Simulation summary

RPBE on rescaled r2SCAN geometries predicts that He migration by the interstitial mechanism in IrAl (Pm-3m) (remark: not checked against measurements; the real crystal is probably full of vacancies, unlike this ideal one) has a migration barrier for diffusion in three dimensions (without zero-point energy) of 0.86 eV and a migration barrier for diffusion in three dimensions (with zero-point energy from r2SCAN) of 0.80 eV. DFT-r2SCAN gives O migration by the interstitial mechanism in TiTaN2 (I41/amd) (on the way O takes a site of N and pushes that atom out) (remark: not checked against measurements; the real crystal is probably full of vacancies, unlike this ideal one) a migration barrier for diffusion in three dimensions (without zero-point energy) of 1.05 eV and a migration barrier for diffusion in three dimensions (with zero-point energy) of 1.02 eV. DFT-r2SCAN predicts that Cl hopping between interstitial positions in TiAlN₂ (I4₁/amd) (at rest Cl takes a site of N and pushes that atom out) (remark: not checked against measurements; the small cell strains the interstitial, raising its energy; the small cell strains the saddle, raising its energy; a lower path may have been missed) has a migration barrier for diffusion in three dimensions (without zero-point energy) of 3.95 eV and a migration barrier for diffusion in three dimensions (with zero-point energy) of 3.94 eV. DFT-r2SCAN gives S hopping between interstitial positions in purple plague (Fm3̄m) (at rest S takes a site of Au and pushes that atom out) (remark: not checked against measurements; the lowest interstitial has a host atom off its site, which may take a high barrier to reach; in the undisturbed crystal it would dissolve less, bind to vacancies more strongly and perhaps move faster) a migration barrier for diffusion in three dimensions (without zero-point energy) of 0.78 eV and a migration barrier for diffusion in three dimensions (with zero-point energy) of 0.78 eV. RPBE on rescaled r2SCAN geometries predicts that C migration by the interstitial mechanism in HfB2 (P6/mmm) (remark: not checked against measurements) has a migration barrier for diffusion in three dimensions (without zero-point energy) of 2.12 eV and a migration barrier for diffusion in three dimensions (with zero-point energy from r2SCAN) of 2.07 eV. PBEsol on rescaled r2SCAN geometries predicts that O hopping between interstitial positions in nickel monosilicide (Pnma) (remark: not checked against measurements) has a migration barrier for diffusion in three dimensions (without zero-point energy) of 0.85 eV and a migration barrier for diffusion in three dimensions (with zero-point energy from r2SCAN) of 0.82 eV. PBEsol on rescaled r2SCAN geometries gives P hopping between interstitial positions in platinum dialuminide (Fm3̄m) (at rest P takes a site of Pt and pushes that atom out) (remark: not checked against measurements; the lowest interstitial has a host atom off its site, which may take a high barrier to reach; in the undisturbed crystal it would dissolve less, bind to vacancies much more strongly and perhaps move faster; reaching this path from the most stable site may cost more) a migration barrier for diffusion in three dimensions (without zero-point energy) of 2.13 eV and a migration barrier for diffusion in three dimensions (with zero-point energy from r2SCAN) of 2.12 eV. RPBE on rescaled r2SCAN geometries predicts that Cl migration by the interstitial mechanism in ZrSi2 (Cmcm) (at rest Cl takes a site of Si and pushes that atom out) (remark: not checked against measurements; reaching this path from the most stable site may cost more) has a migration barrier for diffusion in three dimensions (without zero-point energy) of 2.30 eV and a migration barrier for diffusion in three dimensions (with zero-point energy from r2SCAN) of 2.31 eV. DFT-r2SCAN predicts that S hopping between interstitial positions in molybdenum disilicide (I4/mmm) (remark: not checked against measurements) has a migration barrier for diffusion in three dimensions (without zero-point energy) of 1.22 eV and a migration barrier for diffusion in three dimensions (with zero-point energy) of 1.18 eV. PBEsol on rescaled r2SCAN geometries gives C hopping between interstitial positions in tungsten (Pm3̄n) (remark: the same calculation in r2SCAN missed its lab check on diffusivities) a migration barrier for diffusion in three dimensions (without zero-point energy) of 0.80 eV and a migration barrier for diffusion in three dimensions (with zero-point energy from r2SCAN) of 0.78 eV. DFT-r2SCAN predicts that N hopping between interstitial positions in tungsten disilicide (I4/mmm) (remark: not checked against measurements) has a migration barrier for diffusion in three dimensions (without zero-point energy) of 1.56 eV and a migration barrier for diffusion in three dimensions (with zero-point energy) of 1.51 eV. r2SCAN on rescaled RPBE geometries gives He hopping between interstitial positions in cobalt (P6₃/mmc) (ferromagnetic) (remark: not checked against measurements; this functional tends to overestimate metals' moments) a migration barrier for diffusion in three dimensions (without zero-point energy) of 0.18 eV and a migration barrier for diffusion in three dimensions (with zero-point energy from RPBE) of 0.16 eV.